Calculated properties

When Be2 S1 Te3 Zn2 (space group Cm) is calculated with mTASK, the conduction-band effective mass is 0.33 mₑ.
We ran HISS+SOC on Ba2AuP (space group R3m) and found that its conduction-band effective mass is 0.42 mₑ.
We ran PBEsol on Ga1 In2 O6 Sc1 (space group R3) and found that its conduction-band effective mass is 0.27 mₑ.
When Bi1 Ir2 Sb1 Se2 (space group P2_1) is calculated with r2SCAN, the conduction-band effective mass is 0.27 mₑ.
We ran LDA on ordered In0.5Ga0.5S (space group C2/c) and found that its conduction-band effective mass is 0.31 mₑ.
We ran HISS on Cd3 S3 Se1 Zn1 (space group Cm) and found that its conduction-band effective mass is 0.18 mₑ.
We ran PBEsol on ordered YSe0.25S1.75 (space group P1) and found that its conduction-band effective mass is 0.39 mₑ.
When a nanosheet of S1 Se1 Sn1 Zn1 (space group R3m) (1-layer-thick film) is calculated with LDA (remark: doubtful), the conduction-band effective mass is 0.16 mₑ.
We ran r2SCAN on CsPbBr3 (space group Cmcm) (remark: doubtful: the result may have an error that comes from the set-up or the analysis) and found that its conduction-band effective mass is 0.58 mₑ.
We ran r2SCAN on Ca1 Ge2 O9 Sn2 (space group C2) and found that its conduction-band effective mass is 0.34 mₑ.
We ran LDA on Pb1 S4 Sn3 (space group Pm) and found that its conduction-band effective mass is 0.21 mₑ.
We ran r2SCAN-L on Sr4CaO5 (space group I4/m) (remark: doubtful) and found that its conduction-band effective mass is 0.54 mₑ.